Computed values

At the GGA-PBEsol level, Cl incorporated on the O sublattice in YAgO$_2$ (P6$_3$/mmc) (1 in every 16 substituted) shows a ΔE$_{sub}$ of 2.98 eV. At the RPBE level, the (110) surface of MoFeCuMg (P4mm) (3.7 Å film) shows a density of states within about 0.2 eV of the Fermi energy of 0.625 states/eV per atom, a spin polarisation near the Fermi level of -23.84 % and a largest atomic spin magnetic moment of 2.582 μ_B.